DFT results

Compound  System  Theory  Remark  Result
amorphous phase of InGaZnO4 (270 K/ps quench)  O atom (bonded to 4 Zn; 2.87 Å from the defect) at an O vacancy holding one H (charge -1; as H on metal; the missing O was bonded to 2 In and 2 Zn; nearest metals Zn at 1.9 Å, In at 2.0 Å, In at 2.5 Å, Zn at 2.8 Å and In at 3.5 Å)  HSE06 on r2SCAN geometries  such values missed their lab check; a learned potential made the glass; metals trap two of the electrons, and in HSE06 such forms are almost never as stable as charge +1; includes a lasting rearrangement of the glass  quadrupole coupling C_Q of ¹⁷O 0.61 MHz
amorphous In-Ga-O with In:Ga = 3:1  O atom (bonded to 3 In; to 4 In without the defect; 3.08 Å from the defect) at an O vacancy (charge 0; the missing O was bonded to 4 In; nearest metals In at 1.9 Å, In at 2.1 Å, In at 2.3 Å, In at 3.0 Å and Ga at 3.2 Å)  r2SCAN meta-GGA  such values missed their lab check; a learned potential made the glass; it may ionize in a larger cell  quadrupole coupling C_Q of ¹⁷O 3.68 MHz; field-gradient asymmetry η 0.48
In-Ga-Zn oxide (amorphous, 3:1:1 metal atomic ratio)  O atom (bonded to 1 In and 2 Zn at 1.89 to 2.02 Å), defect-free, melt-quenched sample 3  HSE06 on r2SCAN geometries  such values missed their lab check; a learned potential made the glass  quadrupole coupling C_Q of ¹⁷O 5.19 MHz
In-Ga-Zn oxide (amorphous, 1:3:6 metal atomic ratio)  O atom (bonded to 1 In, 1 Ga and 2 Zn; 3.52 Å from the defect) at interstitial H (charge -1; as a hydroxyl; nearest metals Ga at 2.4 Å, Zn at 2.6 Å, In at 2.7 Å, In at 2.7 Å and Zn at 3.0 Å)  HSE06 on r2SCAN geometries  such values missed their lab check; a learned potential made the glass; metals trap two of the electrons, and in HSE06 such forms are almost never as stable as charge +1; the sign means little, as η is near 1  quadrupole coupling C_Q of ¹⁷O 3.89 MHz